DFT results

When calcium indium oxide (CaIn<sub>2</sub>O<sub>4</sub>) [#227] is calculated with r²SCAN, the mass density is 5.55 g/cm³, the energy above the lowest-energy combination of other phases is 16 meV atom⁻¹ and the cohesive energy is 4.85 eV/atom.
When CsSrHfF7 [Imma] (no spin) is calculated with r²SCAN, the mass density is 4.78 g/cm³ and the cohesive energy is 5.39 eV/atom.
We ran r²SCAN on zinc tin fluoride (ZnSnF<sub>4</sub>) [#2] and found that its mass density is 5.28 g/cm³, its energy above the lowest-energy combination of other phases is 17 meV atom⁻¹ and its cohesive energy is 3.85 eV/atom.
When rubidium iridium silicide (RbIr<sub>2</sub>Si<sub>2</sub>) [#139] is calculated with r²SCAN, the mass density is 8.01 g/cm³, the energy above the lowest-energy combination of other phases is 77 meV atom⁻¹, the cohesive energy is 5.37 eV/atom and the DOS at E<sub>F</sub> is 0.36 per eV per atom.
When cesium lead aluminum telluride (CsPb<sub>2</sub>AlTe<sub>4</sub>) [#121] is calculated with r2SCAN+rVV10, the mass density is 6.40 g/cm³, the energy above the lowest-energy combination of other phases is 125 meV atom⁻¹ and the cohesive energy is 3.21 eV/atom.
We ran optB86b-vdW on Dy<sub>2</sub>GeI<sub>2</sub> [#166] and found that its mass density is 6.79 g/cm³ and its energy above the lowest-energy combination of other phases is -42 meV atom⁻¹.
We ran r²SCAN on thorium iridium germanide (ThIrGe<sub>2</sub>) [#71] and found that its mass density is 11.81 g/cm³, its energy above the lowest-energy combination of other phases is -40 meV atom⁻¹, its cohesive energy is 6.07 eV/atom and its DOS at E<sub>F</sub> is 0.34 per eV per atom.
When InGeSbO<sub>6</sub> [#149] is calculated with r²SCAN, the mass density is 6.60 g/cm³, the energy above the lowest-energy combination of other phases is 14 meV atom⁻¹ and the cohesive energy is 4.62 eV/atom.
We ran r²SCAN on the Li-Pt-Sn compound Li<sub>2</sub>PtSn [#216] and found that its mass density is 8.68 g/cm³, its cohesive energy is 3.71 eV/atom and its DOS at E<sub>F</sub> is 0.32 per eV per atom.
When CsCoSn4 [I4/mcm] is calculated with GGA-PBE, the mass density is 5.83 g/cm³, the cohesive energy is 3.17 eV/atom and the DOS at E<sub>F</sub> is 0.40 per eV per atom.
When Cu<sub>2</sub>B<sub>3</sub>N<sub>3</sub>I<sub>2</sub> [#150] is calculated with r2SCAN+rVV10, the mass density is 4.41 g/cm³ and the cohesive energy is 5.30 eV/atom.
When Sr2Ir2I [P-6m2] is calculated with GGA-PBEsol, the mass density is 7.98 g/cm³ and the DOS at E<sub>F</sub> is 0.84 per eV per atom.
When CdP<sub>2</sub>H<sub>6</sub>I<sub>2</sub> [#12] is calculated with r2SCAN+rVV10, the mass density is 3.39 g/cm³, the energy above the lowest-energy combination of other phases is -23 meV atom⁻¹ and the cohesive energy is 2.54 eV/atom.
We ran r²SCAN on the Yb-Cu compound YbCu<sub>2</sub> [#194] and found that its mass density is 10.22 g/cm³, its energy above the lowest-energy combination of other phases is 8 meV atom⁻¹, its cohesive energy is 3.48 eV/atom and its DOS at E<sub>F</sub> is 0.63 per eV per atom.
We ran r²SCAN on sodium bismuth telluride (Na<sub>3</sub>Bi<sub>4</sub>Te<sub>8</sub>) [#164] and found that its mass density is 6.36 g/cm³, its energy above the lowest-energy combination of other phases is 42 meV atom⁻¹, its cohesive energy is 2.56 eV/atom and its DOS at E<sub>F</sub> is 0.43 per eV per atom.
We ran r²SCAN on scandium titanium nitride (ScTiN<sub>2</sub>) [#227] and found that its mass density is 4.87 g/cm³, its energy above the lowest-energy combination of other phases is -2 meV atom⁻¹, its cohesive energy is 6.64 eV/atom and its DOS at E<sub>F</sub> is 0.30 per eV per atom.